DFT results

crystal  symmetry  case  method  result
hexagonal V3AsTe3  P63/m, No. 176  at 600 K  r2SCAN meta-GGA  a-axis κph within one 100 nm crystallite 1.1 W/m·K; κL along b in a single 100 nm grain 1.1 W/m·K; κL along c in a single 100 nm grain 2.1 W/m·K
orthorhombic NaSCN  Pnma, No. 62  -  HSE06 hybrid DFT  high-frequency dielectric constant 2.63; index of refraction 1.62; refractive index anisotropy (Δn) 0.242; optical reflectivity at photon energies below Eg 0.056; electronic dipole polarizability 6.33 Å³ per formula unit